HSE06 predicts that the (110) surface of La₅CS₄ (I4/m) (12.9 Å thick film) has a work function Φ of 2.18 eV.
r2SCAN gives a (110) thin film of ordered CaSnAs₀.₅P₀.₅ (about 12 Å thick, with yttrium in place of the outermost calcium) (remark: doubtful) a density of states N(E) averaged over approximately E_F ± 0.2 eV of 0.181 states/eV per atom.
optB86b-vdW predicts that NbRhP (Pnma) (remark: doubtful: it includes the strain energy of another functional's geometry) has a heat of formation of -0.89 eV atom⁻¹.
PBEsol gives Mo₅Ta₄Ti (P4/mmm) a second-order elastic constant C33 of 345.6 GPa, a second-order elastic constant C44 of 44.73 GPa, a Voigt-Reuss-Hill Poisson ratio ν_VRH of 0.374, a longitudinal wave speed c_L in a polycrystal of 4.960 km/s, a transverse elastic wave velocity in the polycrystal of 2.226 km/s and a θ_D^el of 295.9 K.